formula; symmetry; case; method; WF [eV]
Mg2Sn (dimagnesium stannide); P-62m; (10-10) surface plane, 19.4 Å thin film; AM05; 3.31